Calculated properties

Formula & Space group & System & Functional & Remark & Result \\
\hline
CaAu2Si & P21/c & - & r2SCAN meta-GGA & - & magnetic moment 0.00 μB/atom \\
Nd5Ni6In11 & Cmmm & neutral Ni vacancy & r2SCAN meta-GGA & 4f moments left out & change of the net moment by a vacancy 0.00 μB \\
Ni2ZrGe & P63/mmc & - & r2SCAN meta-GGA & the magnetic order is undecided & magnetic moment 0.07 μB/atom \\
AgTe2 & Pa-3 & - & r2SCAN+rVV10, harmonic & - & lowest optical phonon at Γ (negative if imaginary) by r2SCAN 42 cm⁻¹; highest phonon at Γ without the LO shift by r2SCAN 183 cm⁻¹; lowest phonon among the waves that double the cell (negative if imaginary) by r2SCAN 30 cm⁻¹; most imaginary phonon (negative, or 0 if there is none) by r2SCAN 0 cm⁻¹; top of the phonon spectrum by r2SCAN 183 cm⁻¹; mean phonon frequency by r2SCAN 88 cm⁻¹ \\
Ca3MgO4 & Cmmm & Al substitutional on Mg (Al_{Mg}) & the study of a defect in HSE06 (with r2SCAN's lattice and size correction) & - & defect's donor level by HSE06, below the conduction-band bottom 0.42 eV; defect's acceptor level by HSE06, above the valence-band top 5.22 eV; defect's deepest level by HSE06, from the nearer band edge 0.42 eV \\
La4NiSi5O18 & P1 & - & r2SCAN0 & - & theoretical least direct gap 3.57 eV; density 4.34 g/cm³; energy above competing phases 156 meV/atom \\
La2Pd3Al2 & Cmcm & (010) surface plane & r2SCAN meta-GGA & - & surface energy 1.01 J/m2 \\
CuCdAlTe3 & Cc & - & the study of doping limits (r2SCAN, against HSE06's band edges) & - & p-type doping limit above the valence-band top -0.04 eV; n-type doping limit below the conduction-band bottom 0.73 eV \\